| formula | system | method | dipole moment [D] |
|---|---|---|---|
| gaseous NC4H8 | name: the neutral radical of the pyrrolidino ligand | ωB97M-V without VV10//ωB97X-D3(BJ) | 1.98 |